First-principles data

DFT (LDA) gives Ag3Zn5 in Cmmm a computed band-gap energy of 0.00 eV.